Simulation summary

1. polar orthorhombic Hf0.5Zr0.5O2 (space group Pca2₁), (001) film at +1% biaxial strain, one quasi-random Hf16Zr16O64 cell, uniform polarization reversal through the tetragonal structure: GGA-PBEsol (remark: not checked against measurements) activation barrier for ferroelectric switching 61.6 meV per formula unit, P_s = ΔP/2 along the c axis 51.0 μC/cm2
2. wurtzite GaN with Mg on 25% of the cation sites and Zr on 25% of the cation sites, stress-free, one quasi-random Ga24Mg12Zr12N48 cell, lowest unconstrained path found for polarization reversal in 48 formula units: DFT-LDA (remark: not checked against measurements) activation barrier for ferroelectric switching 66.3 meV per formula unit